DFT results

1. SnRuSi2As5 (P-1): r2SCAN+rVV10 mass density 5.88 g/cm3, energy relative to competing phases 149 meV/atom, cohesive energy of the solid 3.99 eV atom⁻¹, DOS at E_F 0.03 per eV per atom
2. BaZn3O4 (Pmn21): DFT (r2SCAN) mass density 5.82 g/cm3, energy relative to competing phases 59 meV/atom, cohesive energy of the solid 4.12 eV atom⁻¹
3. Al4Cd7CaAs4S8 (R3m): r2SCAN+rVV10 mass density 4.22 g/cm3, energy relative to competing phases 39 meV/atom, cohesive energy of the solid 3.48 eV atom⁻¹
4. Ba3NiTe4 (barium nickel telluride) (P4/nmm): DFT (r2SCAN) mass density 5.49 g/cm3, energy relative to competing phases 51 meV/atom, cohesive energy of the solid 4.07 eV atom⁻¹, DOS at E_F 0.16 per eV per atom